c-hafnium dioxide; r2SCAN; relative energy E_rel (reference: Pca21 structure): 60.56 meV atom⁻¹